First-principles data

ordered In0.5Ga0.5Se (#160); vdW-DF-cx; enthalpy of formation: -0.5 eV per atom
Nd2Co2Zn3Sn (#63); DFT-PBE; cell parameter a: 4.362 Å; b-axis lattice constant: 16.00 Å; unit-cell edge length c: 9.070 Å
HgCrO3 (P4/mbm); PBE+U; net magnetization: 0.4 μB/atom
KAlHf2S5O (#38), in the RbAlHf2S5O lattice; DFT-PBE; calculated min. direct gap: 1.264 eV
Ba3Hf2SnO9 (#65), 10 GPa; DFT-r2SCAN (remark: doubtful); harmonic mean of the directional hole effective masses: 1.155 m_e
ordered In0.5Ga0.5S, nanosheet, biaxial in-plane strain ε = -2%; PET-MAD-S 1.6 (machine-learned potential); strain energy Es: 7.557 meV atom⁻¹; average in-plane stress σ2D (+ tensile, − compressive): -2.103 N/m
WRe (R-3m), at 16 GPa; SCAN; N(E) within ~0.2 eV of EF: 0.742 states/eV per atom
ordered Sn0.125Ge0.125Si0.75 (#160), (0001) biaxial strain, ε = +1.2%; GFN1-xTB (tight binding); lowest optical phonon frequency at Γ (imaginary shown as negative): 64.73 cm-1
TiS2 (#164), in the ZrS2 lattice; optB88-vdW; lowest optical phonon frequency at Γ (imaginary shown as negative): -91.08 cm-1
La2PbS4 (#122), (110) biaxial strain, ε = -2.4%; SCAN; calculated min. direct gap: 2.666 eV
VCuCl2F (#12), 3 GPa; revTPSS; maximum spin magnetic moment on a single atom: 2.473 μ_B
ordered SnS0.6Te0.4 (#166), in the Pb5S3Te2 lattice; DFT-PBEsol; ⟨dNN⟩: 3.034 Å; avg. NN distance at the Sn site (6 neighbors): 3.060 Å